[DFT (r2SCAN)] TmRuB2 (space group Pnma): ΔE_f = -0.72 eV/atom
[DFT (r2SCAN)] Li3CaReN3 (space group R-3): volume per atom = 11.6 A^3/atom
[r2SCAN+rVV10] C7H8Cl2O4 (space group C2): mean Bader charge on carbon atoms = 0.64 e, mean Bader charge on hydrogen atoms = 0.06 e, mean Bader charge on oxygen atoms = -1.13 e, mean Bader charge on chlorine atoms = -0.23 e
[DFT (r2SCAN)] LaSn (space group Cmmm): La 5d PDOS per atom integrated over occupied states = 2.2, centroid of the occupied La 5d PDOS (E_F = 0) = -2.04 eV, La 4f PDOS per atom integrated over occupied states = 0.2, centroid of the occupied La 4f PDOS (E_F = 0) = -1.28 eV, Sn 5s PDOS per atom integrated over occupied states = 1.4, centroid of the occupied Sn 5s PDOS (E_F = 0) = -7.34 eV